First-principles data

Within HSE06 hybrid DFT, O$_{5}$Si$_{2}$Sn [Pnna] is found to have a formation energy of -2.41 eV per atom.